DFT results

- low-density amorphous structure of InGaZnO4 at 5.53 grams per cubic centimetre, O atom (bonded to 1 In, 1 Ga and 1 Zn; 2.99 Å from the defect) at interstitial H (charge -1; as H on metal; nearest metals Zn at 1.7 Å, Zn at 1.7 Å, Ga at 3.3 Å, Zn at 3.5 Å and In at 3.7 Å): r2SCAN meta-GGA (remark: not checked against measurements; a learned potential made the glass; usually not the lowest form at this charge; without the cell's charged background, about 0.2 eV higher per unit of positive charge; with the core hole its sign may differ) initial-state O 1s binding-energy shift (relative to its element's mean in the defect-free film) -0.85 eV, initial-state O 1s binding-energy shift (relative to the same atom without the defect) -0.38 eV